SG4 run on Cu2ZnGeTe4 [#40] finished: E_f = -0.11 eV atom⁻¹
r2SCAN+rVV10 run on Ni4AgSn2Sb [I4/mmm] finished: E_f = 0.24 eV atom⁻¹
RPA@r2SCAN run on Ta3Co2Cu [P4/mmm] finished: E_f = 0.02 eV atom⁻¹
DFT (r2SCAN) run on Ir2CoPdSi2 [#156] finished: E_f = -0.39 eV atom⁻¹
DFT (r2SCAN) run on HfTi2NiSi4 [#6] finished: E_f = -0.56 eV atom⁻¹
DFT (PBEsol) run on KBe2BO3Cl2 [R32] finished: E_f = -2.39 eV atom⁻¹
DFT (PBEsol) run on BaCu [Pnma] finished: E_f = 0.02 eV atom⁻¹
DFT (r2SCAN) run on Co2Cu5Al [R-3m] (remark: doubtful: it includes the strain energy of another functional's geometry) finished: E_f = 0.07 eV atom⁻¹
optB88-vdW run on LaRuZn [P-62m] (remark: doubtful: it includes the strain energy of another functional's geometry) finished: E_f = -0.31 eV atom⁻¹
DFT (PBEsol) run on cubic antiperovskite Sr3SiO [Pm-3m] finished: E_f = -1.38 eV atom⁻¹
PET-OMat-S (machine-learned potential) run on V2CoPd9 [P4/mmm] finished: E_f = -0.16 eV atom⁻¹
DFT (PBEsol) run on Sn2C [#225] finished: E_f = 1.33 eV atom⁻¹
DFT (r2SCAN) run on BaTaIrO6 [P312] finished: E_f = -2.27 eV atom⁻¹
DFT (PBEsol) run on RbMgCuTe2 [#119] finished: E_f = -0.70 eV atom⁻¹
DFT (r2SCAN) run on TaNiCo4 [F-43m] (remark: doubtful) finished: E_f = -0.05 eV atom⁻¹
PET-MAD-S 1.6 (machine-learned potential) run on Cd3MgS2Te2 [#25] finished: E_f = -0.84 eV atom⁻¹
MACE-MPA-0 (machine-learned potential) run on WCr2PtC [#123] finished: E_f = -0.14 eV atom⁻¹
DFT (r2SCAN) run on Ta3VC4 [#221] finished: E_f = -0.66 eV atom⁻¹
DFT (PBEsol) run on Au2Mo2O7 [#2] finished: E_f = -1.33 eV atom⁻¹
rVV10 run on IrTeBr [#59] finished: E_f = -0.32 eV atom⁻¹
SCAN run on Pb2GeO4 [#62] (remark: doubtful: it includes the strain energy of another functional's geometry) finished: E_f = -1.52 eV atom⁻¹
DFT (PBEsol) run on V2CuZn [#40] finished: E_f = 0.14 eV atom⁻¹
DFT (r2SCAN) run on RbLiWO4 [#159] finished: E_f = -2.41 eV atom⁻¹
DFT (r2SCAN) run on Hg2Ga2S3Te [#6] finished: E_f = -0.31 eV atom⁻¹
r2SCAN+D4 run on C6H8N2Se2 [#14] finished: E_f = -0.03 eV atom⁻¹
PET-MAD-S 1.6 (machine-learned potential) run on BaPdSb2 [#63] finished: E_f = -0.92 eV atom⁻¹
DFT (PBEsol) run on GeSi3 [#59] finished: E_f = 0.01 eV atom⁻¹
vdW-DF3-opt1 run on InSbSe2 [#166] finished: E_f = -0.32 eV atom⁻¹
hybrid DFT (HSE06) run on Ca2HfO4 [I4/mmm] finished: E_f = -3.19 eV atom⁻¹
DFT (r2SCAN) run on CrCo2NiN [#123] (remark: doubtful) finished: E_f = -0.03 eV atom⁻¹
PET-OMat-S (machine-learned potential) run on MnAu5 [C2/m] finished: E_f = -0.07 eV atom⁻¹
DFT (LDA) run on La2CoAlO6 [#148] (remark: doubtful: it includes the strain energy of another functional's geometry) finished: E_f = -3.09 eV atom⁻¹